At the SevenNet-l3i5 (machine-learned potential) level, Ca₂Au₃Ga [R-3m] shows a G_VRH of 15.58 GPa, a VRH Young's modulus of 43.33 GPa, an elastic stiffness coefficient c11 of 84.43 GPa, an elastic stiffness coefficient c12 of 50.96 GPa, an elastic stiffness coefficient c13 of 53.47 GPa and an elastic stiffness coefficient c33 of 118.3 GPa.